Calculated properties

## oxygen vacancy with incorporated hydrogen near the interface between amorphous ZrO2 and the amorphous Al2O3 beneath it, z = 0.9 Å into amorphous Al2O3, with z = 0 at interface 1
DFT (r2SCAN) results
remark: one site in one model; shallow levels aren't counted; the passivant doesn't stay bonded at the defect; a nearby site is lower; a lower state of another sort isn't counted; includes a wider rearrangement of the stack; its depth differs with its charge
stable charge state at the VBM of amorphous ZrO2: 3 e
stable defect charge for the Fermi level at the bottom of the conduction band of amorphous ZrO2: 0.00 e

## an O vacancy with added F near the interface of amorphous ZrO2 on amorphous SiO2, 0.3 Å into the amorphous ZrO2 from interface 1
TASK results
remark: one site in one model; shallow levels aren't counted
stable charge state at the VBM of amorphous ZrO2: 1 e
stable defect charge for the Fermi level at the bottom of the conduction band of amorphous ZrO2: -1 e